Computed values

crystal & case & functional & remark & harmonic wavenumber [cm-1] \\
\hline
α-cristobalite SiO2(101) with 4.9 single silanols per nm² & band of the Si-O stretch of OH bonded to Hf and Si (one mode per cell) at the reacting site after the step O-H* + HfI4 → O-HfI3* + HI, 1.6 nm² cell & rev-vdW-DF2 & such values missed their lab check in r2SCAN+rVV10; the product may have lower forms; less sure, as it couples to atoms that were held & 788 \\